formula, space group, theory, remark, longitudinal wave speed cL in a polycrystal [km/s], polycrystalline shear wave velocity [km/s], elastic Debye temperature θD [K]
TaPtIn, F-43m, HSE06, -, 4.551, 2.388, 293.1
Ru2Sn3Pb, "Fmm2, No. 42", HSE06, -, 4.518, 2.486, 305.1
CaMn2Bi2, P21/m, r²SCAN, not the ground state, 3.216, 1.790, 200.0
Ni6In2N, "Fm-3m, No. 225", SevenNet-0 (machine-learned potential), -, 5.203, 2.162, 316.5